First-principles data

[r2SCAN ΔSCF on r2SCAN+rVV10 geometries] 0.5 ML O(3-fold hollow)/Mo(110)-(2×1), surface O atom (bonded to 3 Mo, and to Mg of the adsorbate; 0.1 Å above the adsorbate-free surface's top heavy atom; one of 2 alike) beside intact adsorbed MgCp2, surface concentration Γ = 0.89 nm⁻² (remark: its lab check passed, but had no case like this; partly dissociated, with a bond stretched by over 18%): O 1s binding energy (referenced to the Fermi level, calibrated to one measured line) = 530.38 eV
[PBEsol ΔSCF on r2SCAN+rVV10 geometries] hydroxylated (-111) surface of monoclinic HfO2 with 2.3 terminal and 2.3 bridging OH groups per nm², O atom (bonded to 2 H, and to Hf of the surface; donating an H bond to O) of intact adsorbed H2O, surface concentration Γ = 0.76 nm⁻² (remark: its lab check passed, but had no case like this): O 1s core-level binding energy (CLBE, from the surface's pre-adsorption vacuum level, aligned to one measured peak) = 538.35 eV, O 1s chemical shift referenced to the substrate's own O 1s line = 3.00 eV
[r2SCAN ΔSCF on r2SCAN+rVV10 geometries] bare C54-TiSi2(001), O atom (bonded to C, and to Ti of the surface) of intact adsorbed CO, coverage 0.64 per nm² (remark: its lab check passed, but had no case like this; the thin slab distorts; the surface is metastable, as it has a lower form): O 1s binding energy (referenced to the Fermi level, calibrated to one measured line) = 530.59 eV
[RPBE ΔSCF on r2SCAN+rVV10 geometries] (111) face of TiN with a full O adlayer, one-third H-capped, occupying the positions of the missing next N layer, surface O atom (bonded to 3 Ti; level with the adsorbate-free surface's top heavy atom) beside reacted N2O (split into N2 (with no bond to the surface) and O (on Ti)), surface concentration Γ = 1.08 nm⁻² (remark: its lab check passed, but had no case like this; an idealized termination; other products may be lower): O 1s binding energy (referenced to the Fermi level, calibrated to one measured line) = 530.22 eV
[r2SCAN ΔSCF on r2SCAN+rVV10 geometries] α-cristobalite SiO2(101) slab with single (Q3) silanols at a coverage of 4.9 nm⁻², surface O atom (bonded to Si, and to Mo of the adsorbate; 0.3 Å below the adsorbate-free surface's top heavy atom) beside the adsorbed product of the step O-MoCl2(OH)2* + H2O → O-MoCl(OH)3* + HCl (earlier: MoCl5 binds at O-H and loses Cl as HCl, then H2O replaces the grafted group's Cl with OH, releasing HCl (twice)), surface concentration Γ = 0.61 nm⁻² (remark: its lab check passed, but had no case like this; the product may have lower forms): O 1s core-level binding energy (CLBE, from the surface's pre-adsorption vacuum level, aligned to one measured peak) = 536.59 eV, O 1s chemical shift referenced to the substrate's own O 1s line = -1.38 eV, initial-state term of ΔE_B(O 1s) relative to the substrate line = -0.54 eV, relaxation contribution to the O 1s chemical shift with respect to the substrate peak = -0.84 eV
[PBEsol ΔSCF on r2SCAN+rVV10 geometries] amorphous InGaZnO4 with 6.9 OH per nm², surface O atom (bonded to Ga, and to Si of the adsorbate; level with the adsorbate-free surface's top heavy atom) beside the adsorbed product of the step O-SiH3* + H2O → O-SiH2(OH)* + H2 (earlier: SiH3(NiPr2) binds at O-H and loses NiPr2 as HNiPr2), coverage 0.86 per nm² (remark: its lab check passed, but had no case like this; one small patch, and a learned potential made the glass; the surface is metastable, as it has a lower form; the product may have lower forms): O 1s core-level binding energy (CLBE, from the surface's pre-adsorption vacuum level, aligned to one measured peak) = 536.06 eV, O 1s chemical shift referenced to the substrate's own O 1s line = 1.41 eV
[HSE06 ΔSCF on r2SCAN+rVV10 geometries] Al2O3(0001) (α phase, clean surface), surface O atom (bonded to 3 Al, and to Ga of the adsorbate; level with the adsorbate-free surface's top heavy atom; one of 3 alike) beside reacted GaMe3 (split into CH3Ga (on O) and 2 × CH3 (on Al)), surface concentration Γ = 0.73 nm⁻² (remark: its lab check passed, but had no case like this; other products may be lower): O 1s core-level binding energy (CLBE, from the surface's pre-adsorption vacuum level, aligned to one measured peak) = 535.89 eV, O 1s chemical shift referenced to the substrate's own O 1s line = 0.66 eV
[PBEsol ΔSCF on r2SCAN+rVV10 geometries] Si0.5Ge0.5(100)-(2×1), with one H on each dimer atom, O atom (in OH; bonded to H, and to Si of the surface; one of 2 alike) of reacted H2O2 (split into 2 × OH (on Si)), coverage 0.82 per nm² (remark: one random arrangement of the alloy; other products may be lower): O 1s core-level binding energy (CLBE, from the surface's pre-adsorption vacuum level, aligned to one measured peak) = 536.62 eV
[RPBE ΔSCF on r2SCAN+rVV10 geometries] 0.25 ML O(fcc)/Ir(111)-(2×2), O atom (bonded to H and C, and to Ir of the surface; donating an H bond to O) of intact adsorbed iPrOH, surface concentration Γ = 0.98 nm⁻²: O 1s binding energy (referenced to the Fermi level, calibrated to one measured line) = 532.73 eV
[r2SCAN ΔSCF on r2SCAN+rVV10 geometries] pristine ruthenium (0001) substrate, O atom (in C3NiO3; bonded to C; O-C 1.14 Å) of the adsorbed product of the step Ni(CO)4 → Ni(CO)3* + CO*, surface concentration Γ = 0.99 nm⁻² (remark: its lab check passed, but had no case like this; the product may have lower forms): O 1s binding energy (referenced to the Fermi level, calibrated to one measured line) = 532.34 eV
[r2SCAN ΔSCF on r2SCAN+rVV10 geometries] gaseous pentaethoxotantalum (Ta(OEt)5), O atom (bonded to C and Ta; one of 5 alike), isolated molecular species (remark: its lab check passed, but lacked some of these elements): vacuum-referenced O 1s core-level binding energy calibrated against one experimental peak = 536.68 eV, O 1s core-level shift with respect to O bound to 2 H atoms in gaseous H2O = -3.22 eV, ΔBE_initial(O 1s) vs. O bonded to 2 H in H2O(g) = -0.53 eV, electronic relaxation part of the oxygen 1s XPS shift, referenced to O attached to 2 H in H2O vapour = -2.69 eV
[HSE06 ΔSCF on r2SCAN+rVV10 geometries] clean bixbyite In2O3(111) surface, O atom (in C5H7O2; bonded to C, and to In of the surface; one of 2 alike) of reacted acetylacetone (enol) (split into C5H7O2 (on In) and H (on O)), surface concentration Γ = 0.56 nm⁻² (remark: other products may be lower): O 1s core-level binding energy (CLBE, from the surface's pre-adsorption vacuum level, aligned to one measured peak) = 536.68 eV, O 1s chemical shift referenced to the substrate's own O 1s line = 1.78 eV
[r2SCAN ΔSCF on r2SCAN+rVV10 geometries] hydroxylated MgO(111), with 13.1 bridging OH per nm², surface O atom (bonded to H and 3 Mg, and to Mg of the adsorbate; 0.1 Å above the adsorbate-free surface's top heavy atom; one of 2 alike) beside the adsorbed product of the step O-H* + MgCp2 → O-Mg(C5H5)* + CpH, coverage 1.09 per nm² (remark: its lab check passed, but had no case like this; the product may have lower forms): O 1s core-level binding energy (CLBE, from the surface's pre-adsorption vacuum level, aligned to one measured peak) = 534.65 eV, O 1s chemical shift referenced to the substrate's own O 1s line = 2.42 eV, initial-state term of ΔE_B(O 1s) relative to the substrate line = 1.75 eV, relaxation contribution to the O 1s chemical shift with respect to the substrate peak = 0.67 eV
[HSE06 ΔSCF on r2SCAN+rVV10 geometries] gaseous tetramethoxohafnium (Hf(OMe)4), O atom (bonded to C and Hf; one of 4 alike), isolated molecular species (remark: its lab check passed, but lacked some of these elements): vacuum-referenced O 1s core-level binding energy calibrated against one experimental peak = 536.87 eV, O 1s core-level shift with respect to O bound to 2 H atoms in gaseous H2O = -3.03 eV
[PBEsol ΔSCF on r2SCAN+rVV10 geometries] gaseous tricarbonyl(methylcyclopentadienyl)manganese (Mn(MeCp)(CO)3), O atom (bonded to C; one of 3 alike), isolated molecular species (remark: its lab check passed, but lacked some of these elements): vacuum-referenced O 1s core-level binding energy calibrated against one experimental peak = 538.76 eV, O 1s core-level shift with respect to O bound to 2 H atoms in gaseous H2O = -1.14 eV
[PBEsol ΔSCF on r2SCAN+rVV10 geometries] gaseous tetraethoxozirconium (Zr(OEt)4), O atom (bonded to C and Zr; one of 4 alike), isolated molecule (remark: its lab check passed, but lacked some of these elements): vacuum-referenced O 1s core-level binding energy calibrated against one experimental peak = 536.61 eV, O 1s core-level shift with respect to O bound to 2 H atoms in gaseous H2O = -3.29 eV
[PBEsol ΔSCF on r2SCAN+rVV10 geometries] hydroxylated monoclinic ZrO2(-111), with 4.5 bridging OH per nm², surface O atom (bonded to H and Zr, and to Si of the adsorbate; donating an H bond to Cl; 0.5 Å above the adsorbate-free surface's top heavy atom) beside reacted SiMe3Cl (split into C3H9Si (on O) and Cl (on Zr)), coverage 0.75 per nm² (remark: its lab check passed, but had no case like this; other products may be lower): O 1s core-level binding energy (CLBE, from the surface's pre-adsorption vacuum level, aligned to one measured peak) = 537.15 eV, O 1s chemical shift referenced to the substrate's own O 1s line = 2.32 eV
[r2SCAN ΔSCF on r2SCAN+rVV10 geometries] (2×1)-reconstructed Si(100) surface with each dimer atom capped by one Cl, O atom (in Cl2MoO2; bonded to Mo) of reacted MoO2Cl2 (turned into Cl3MoO2 (with Cl from the slab, on Si)), surface concentration Γ = 0.85 nm⁻² (remark: its lab check passed, but had no case like this; other products may be lower; less sure, as electrons probably drifted into a level that the hole pulls down): O 1s core-level binding energy (CLBE, from the surface's pre-adsorption vacuum level, aligned to one measured peak) = 536.78 eV
[r2SCAN ΔSCF on r2SCAN+rVV10 geometries] clean (110) surface of NiAl, O atom (bonded to H and O) of intact adsorbed H2O2, surface concentration Γ = 1.08 nm⁻² (remark: its lab check passed, but had no case like this; at best metastable, as a reacted form is lower): O 1s binding energy (referenced to the Fermi level, calibrated to one measured line) = 531.65 eV
[r2SCAN ΔSCF on r2SCAN+rVV10 geometries] hydroxylated h-La2O3(0001) with 10.0 OH nm⁻², surface O atom (bonded to 2 La, and to Hf of the adsorbate; 0.2 Å below the adsorbate-free surface's top heavy atom; one of 2 alike) beside the adsorbed product of the step O-H* + O-Hf(NMe2)3* → (O)2Hf(NMe2)2* + HNMe2 (earlier: Hf(NMe2)4 binds at O-H and loses NMe2 as HNMe2), surface concentration Γ = 0.83 nm⁻² (remark: its lab check passed, but had no case like this; one of several forms of this termination; the surface is metastable, as it has a lower form; the product may have lower forms; a little less sure, as it converged slowly): O 1s core-level binding energy (CLBE, from the surface's pre-adsorption vacuum level, aligned to one measured peak) = 532.53 eV